DFT results

| Formula | System | Functional | Remark | Result |
|---|---|---|---|---|
| non-crystalline Al2O3 | reaction Al-O + H2 → Al-H + H-O of one molecule with one Al-O bond, at one 1.72 Å bond picked for a low transition state, with the attacked Al bonded to 4 O, and the leaving O to 3 Al at angles of 127° and 148° to the bond, with the molecule beside it, before it reacts | r²SCAN+rVV10 | a learned potential made the glass; other bonds change too | d(Al–O) between the attacked and leaving atoms 1.66 Å; distance between the attacked Al and the attacking H of the molecule 3.18 Å; H···H distance (attacking atom of the molecule to transferred atom) 0.76 Å; distance between the leaving O and the transferred H 2.25 Å |
| non-crystalline MgAl2O4 | reaction Al-O + H2O → Al-OH + H-O of one molecule with one Al-O bond, at one 1.91 Å bond picked as typical, with the attacked Al bonded to 6 O, and the leaving O to 3 Al and 1 Mg at angles of 91°, 95° and 166° to the bond, in the product | r²SCAN+rVV10 | a learned potential made the glass; other bonds change too | d(Al–O) between the attacked and leaving atoms 3.20 Å; d(Al–O) between the attacked atom and the O from the molecule 1.92 Å; distance between the O of the molecule and the transferred H 2.87 Å; distance between the leaving O and the transferred H 0.97 Å |
| non-crystalline Al2SiO5 | reaction Al-O + H2O → Al-OH + H-O of one molecule with one Al-O bond, at one 1.8 Å bond picked as typical, with the attacked Al bonded to 4 O, and the leaving O to 3 Al at angles of 123° and 127° to the bond, with the molecule beside it, before it reacts | r²SCAN+rVV10 | a learned potential made the glass; other bonds change too | d(Al–O) between the attacked and leaving atoms 1.77 Å; d(Al–O) between the attacked atom and the O from the molecule 2.16 Å; distance between the O of the molecule and the transferred H 1.09 Å; distance between the leaving O and the transferred H 3.27 Å |